DFT results

According to PBEsol0, Ga5N3As2 in R3m, rhombohedral (+1% biaxial strain in the (10-10) plane) has an average volume per atom of 15.3 A^3/atom.
At the DFT (PBEsol) level, SrH2PbO2BrCl in Cm (+1% uniaxial strain along [100]) shows a lowest optical-branch frequency at the BZ center (negative for an imaginary mode) of 49.15 cm^-1, a relative permittivity εr (electronic contribution, averaged over directions) of 3.922 and an orientationally averaged refractive index in the long-wavelength limit of 1.980.
According to DFT (PBEsol), V4InSnC2 in P-6m2, hexagonal has an elastic modulus C33 of 290.2 GPa, an elastic modulus C44 of 109.7 GPa, a ν (Hill average) of 0.251, a longitudinal wave velocity of the polycrystalline aggregate of 6.450 km s⁻¹, a transverse elastic wave velocity in the polycrystal of 3.719 km s⁻¹ and an elastic-constant Debye temperature TD of 522.6 K.
According to DFT (PBEsol), KGdPo2 in P63/mmc, hexagonal has a ρ of 6.809 g/cm³, an avg. NN distance rNN of 3.269 Å, an a-axis lattice constant of 4.551 Å, a lattice parameter c of 16.70 Å and a mean distance d_avg of the 6 nearest atoms from the Gd site of 3.173 Å.